Simulation summary

HSE06 hybrid DFT gives La3YSe8 (Cm) a calculated band gap of 1.77 eV.
DFT (PBEsol) gives ordered Na₁.₅Rb₀.₅AgBi (Pm, monoclinic) a minimum optical phonon frequency ω_min at the Γ point (imaginary modes negative) of 44.76 1/cm.
DFT (PBEsol) gives YNiGa (P-6m2, hexagonal) a B_0 of 98 GPa.
RS-DDH gives beta-cristobalite silicon dioxide (I-42d, tetragonal) (uniaxial [100] strain of +2%) a calculated band gap of 10.12 eV. Experimentally, unstrained SiO2 (phase not stated) has a band gap of 9.0 eV (indirect).